Pd3NiTi2HfAs4 (Pm) / DFT-r2SCAN / mean Bader charge (Hf): 1.77 e / mean Bader charge (Ti): 1.46 e / mean Bader charge (Ni): -0.10 e / mean Bader charge (Pd): -0.51 e / mean Bader charge (As): -0.77 e
Pb2KRb2F7 (C2/m) / DFT-r2SCAN / mean Bader charge (Rb): 0.90 e / mean Bader charge (K): 0.91 e / mean Bader charge (Pb): 1.55 e / mean Bader charge (F): -0.83 e
CdEuB5O10 (P21/c) / DFT-r2SCAN / mean Bader charge (Eu): 2.20 e / mean Bader charge (Cd): 1.41 e / mean Bader charge (B): 2.43 e / mean Bader charge (O): -1.58 e
C9H8N2O6 (P-1) / r²SCAN+rVV10 / mean Bader charge (C): 0.50 e / mean Bader charge (H): 0.29 e / mean Bader charge (O): -0.98 e / mean Bader charge (N): -0.46 e
CdGa2Br2Cl6 (P-3) / r²SCAN+rVV10 / mean Bader charge (Cd): 1.26 e / mean Bader charge (Ga): 1.58 e / mean Bader charge (Br): -0.46 e / mean Bader charge (Cl): -0.58 e
SnBa2Te5 (Pnma) / r²SCAN+rVV10 / mean Bader charge (Ba): 1.41 e / mean Bader charge (Sn): 0.76 e / mean Bader charge (Te): -0.71 e
In2CdSe4 (I-42m) / r²SCAN+rVV10 / mean Bader charge (Cd): 0.77 e / mean Bader charge (In): 1.13 e / mean Bader charge (Se): -0.76 e
Sn13Rh4Ca3 (Pm-3n) / DFT-r2SCAN / mean Bader charge (Ca): 1.39 e / mean Bader charge (Rh): -1.07 e / mean Bader charge (Sn): 0.01 e
TaLa6O12 (R-3) / DFT-r2SCAN / mean Bader charge (La): 2.14 e / mean Bader charge (Ta): 3.01 e / mean Bader charge (O): -1.32 e
Sr2VO7P (Cm) / DFT-r2SCAN / mean Bader charge (Sr): 1.69 e / mean Bader charge (V): 2.28 e / mean Bader charge (P): 3.87 e / mean Bader charge (O): -1.36 e
Fr3Te2Se2 (P-1) / r²SCAN+rVV10 / mean Bader charge (Fr): 0.78 e / mean Bader charge (Te): -0.50 e / mean Bader charge (Se): -0.67 e
CaMgZn10 (Pmmm) / DFT-r2SCAN / mean Bader charge (Ca): 1.36 e / mean Bader charge (Mg): 1.56 e / mean Bader charge (Zn): -0.29 e